| formula | space group | system | theory | remark | bulk modulus [GPa] |
|---|---|---|---|---|---|
| Mn2C | P6_3/mmc | - | PET-OMat-S (machine-learned potential) | - | 269 |
| BiBa2Br | R-3m | - | PBEsol+D3(BJ) | doubtful: it relaxed to a cell whose proportions differ from the given one's by over 8% | 25 |
| Al4InYSc6N12 | Cm | - | PET-OMAD-S+D3(BJ) (machine-learned potential) | - | 156 |
| CuGdO2 | R-3m | - | r2SCAN meta-GGA | - | 125 |
| Ni2MnV | I4/mmm | - | r2SCAN meta-GGA | doubtful | 170 |
| BiTi2AlO6 | I4mm | - | PET-OMat-S (machine-learned potential) | - | 102 |
| Cd3Au8 | C2/m | same cell size and shape as Au8Ag3 | DFT (PBEsol) | - | 179 |
| AgTa2 | Fmmm | - | DFT (PBEsol) | - | 178 |
| SnMg3SrN4 | Cm | - | DFT (PBEsol) | - | 102 |
| HgPtVLi | F-43m | same cell size and shape as LiVPtZn | r2SCAN meta-GGA | - | 264 |
| ordered HfSe1.25S0.75 | Pm | - | PET-MAD-S 1.6+D3(BJ) (machine-learned potential) | - | 34 |
| Al2Ni | Fm-3m | - | PET-OMat-S (machine-learned potential) | - | 106 |
| Co2CrV5Mo4 | C2/m | - | DFT (PBEsol) | - | 248 |
| Sn5STe4 | R-3m | - | MACE-MPA-0 (machine-learned potential) | - | 40 |
| Bi2NaLiSe4 | P2/m | - | r2SCAN meta-GGA | - | 40 |
| FeCrTa2 | Pm-3m | - | MACE-MPA-0 (machine-learned potential) | - | 248 |
| Rb3ClBr2 | P-3m1 | - | MACE-MPA-0+D3(BJ) (machine-learned potential) | - | 14 |
| ErZrBi | P4/nmm | - | PET-OMat-S (machine-learned potential) | - | 70 |
| TiMgCl6 | R-3 | - | DFT (PBEsol) | - | 26 |
| ZrV2S | Cmcm | - | PET-OMat-S (machine-learned potential) | - | 153 |
| In2CdO4 | P-42m | - | HSE06 hybrid DFT | - | 76 |
| Bi2Hf6As | P-62m | same cell size and shape as Hf6Sb2As | r2SCAN meta-GGA | - | 141 |
| Ta2Li2SeS3 | P3m1 | - | DFT (PBEsol) | - | 87 |
| HfTi4W5 | P4/mmm | - | r2SCAN meta-GGA | - | 192 |
| ZnPd2MgSr | I-4m2 | - | r2SCAN meta-GGA | - | 69 |
| LiSeO4 | P-1 | - | DFT (PBEsol) | - | 35 |
| SnAg2Cl6 | R-3 | - | PET-MAD-S 1.6+D3(BJ) (machine-learned potential) | - | 20 |
| AlCuMg2 | P6_3/mmc | - | EAM (force field) | - | 60 |
| NiCoMn5 | R3m | - | PET-OMat-S (machine-learned potential) | - | 104 |
| PbCo2Fe | Fm-3m | - | DFT (PBEsol) | - | 162 |
| Zn4CdS3Se2 | I-4m2 | - | PET-MAD-S 1.6 (machine-learned potential) | - | 66 |
| BiFeTe | P2_1/c | - | PET-OMat-S (machine-learned potential) | - | 89 |